Simulation summary

At the PBEsol (partly with r²SCAN force constants) + T-matrix and Boltzmann transport level, N on C's site in C in Fd-3m (charge -1, no free-carrier scattering, 1e20 defects/cm³) (remark: the same calculation in r2SCAN missed its lab check on dopants that give free carriers; from a small supercell, whose images affect the defect strongly) shows a reduction in lattice thermal conductivity at 300 K of 59 % and an excess thermal resistivity at 300 K of 0.63 m K/kW.

According to PBEsol (partly with r²SCAN force constants) + T-matrix and Boltzmann transport, Ca<sub>Al</sub> in wurtzite AlN in P6<sub>3</sub>mc, no. 186 (charge -1, no free-carrier scattering, 1e20 defects/cm³, averaged over directions) (remark: the same calculation in r2SCAN missed its lab check on dopants that give free carriers; the defect's scattering is probably a little low) has a reduction in lattice thermal conductivity at 300 K of 52 % and an excess thermal resistivity at 300 K of 3.5 m K/kW.

At the r²SCAN + T-matrix and Boltzmann transport level, W on Sn's site in rutile SnO2 in P42/mnm (charge +2, no free-carrier scattering, 1e20 defects/cm³, averaged over directions) (remark: this method missed its lab check on dopants that give free carriers; the defect's scattering is probably a little low; the change in the bonds probably reaches beyond the atoms calculated) shows a reduction in lattice thermal conductivity at 300 K of 31 % and an excess thermal resistivity at 300 K of 9.5 m K/kW.

According to HSE06 (partly with r²SCAN force constants) + T-matrix and Boltzmann transport, Ga<sub>B</sub> in c-BP (neutral, 1e20 defects/cm³) (remark: the same calculation in r2SCAN missed its lab check) has a reduction in lattice thermal conductivity at 300 K of 66 % and an excess thermal resistivity at 300 K of 3.7 m K/kW.

According to r²SCAN + T-matrix and Boltzmann transport, Na on In's site in zinc-blende InP in F-43m (charge -2, no free-carrier scattering, 1e20 defects/cm³) (remark: this method missed its lab check on dopants that give free carriers; the defect's scattering is probably a little low) has a reduction in lattice thermal conductivity at 300 K of 70 % and an excess thermal resistivity at 300 K of 36 m K/kW.

According to r²SCAN + T-matrix and Boltzmann transport, Al<sub>Si</sub> in beta-Si<sub>3</sub>N<sub>4</sub> (charge -1, no free-carrier scattering, 1e20 defects/cm³, averaged over directions) (remark: this method missed its lab check on dopants that give free carriers; the defect's scattering is probably a little low; this method makes the pure crystal's conductivity far too high; a defect's relative effect may be much too large) has a reduction in lattice thermal conductivity at 300 K of 20 %.

At the r²SCAN + T-matrix and Boltzmann transport level, Al<sub>i</sub> in zinc blende Ge<sub>0.5</sub>Si<sub>0.5</sub> (ordered model, charge +1, no free-carrier scattering, 1e20 defects/cm³) (remark: this method missed its lab check on dopants that give free carriers; the real, disordered material conducts heat much less well) shows a reduction in lattice thermal conductivity at 300 K of 45 % and an excess thermal resistivity at 300 K of 6.4 m K/kW.

According to PBEsol (partly with r²SCAN force constants) + T-matrix and Boltzmann transport, Er<sub>Si</sub> in 4H-SiC (4H polytype, quasi-cubic (k) Si site, charge -1, no free-carrier scattering, 1e20 defects/cm³, averaged over directions) (remark: the same calculation in r2SCAN missed its lab check on dopants that give free carriers; the defect's scattering is probably a little low; from a small supercell, whose images affect the defect strongly) has a reduction in lattice thermal conductivity at 300 K of 71 % and an excess thermal resistivity at 300 K of 5.6 m K/kW.

At the HSE06 (partly with r²SCAN force constants) + T-matrix and Boltzmann transport level, Mo on B's site in cubic BAs in F-43m (charge +1, 2 unpaired electrons, no free-carrier scattering, 1e20 defects/cm³) (remark: the same calculation in r2SCAN missed its lab check on dopants that give free carriers; leaves out scattering by the defect's spin or reorientation; from a small supercell, whose images affect the defect strongly) shows a reduction in lattice thermal conductivity at 300 K of 93 % and an excess thermal resistivity at 300 K of 7.8 m K/kW.

At the r²SCAN + T-matrix and Boltzmann transport level, Bi<sub>Ga</sub> in wurtzite GaN (neutral, 1e20 defects/cm³, averaged over directions) (remark: this method missed its lab check) shows a reduction in lattice thermal conductivity at 300 K of 67 % and an excess thermal resistivity at 300 K of 8.4 m K/kW.

At the PBEsol (partly with r²SCAN force constants) + T-matrix and Boltzmann transport level, N<sub>Si</sub> in diamond cubic Si (charge +1, no free-carrier scattering, 1e20 defects/cm³) (remark: the same calculation in r2SCAN missed its lab check on dopants that give free carriers) shows a reduction in lattice thermal conductivity at 300 K of 23 % and an excess thermal resistivity at 300 K of 2.3 m K/kW.

According to HSE06 (partly with r²SCAN force constants) + T-matrix and Boltzmann transport, F<sub>O</sub> in alpha-Ga<sub>2</sub>O<sub>3</sub> (charge +1, no free-carrier scattering, 1e20 defects/cm³, averaged over directions) (remark: the same calculation in r2SCAN missed its lab check on dopants that give free carriers; the defect's scattering is probably a little low) has a reduction in lattice thermal conductivity at 300 K of 3.0 % and an excess thermal resistivity at 300 K of 2.1 m K/kW.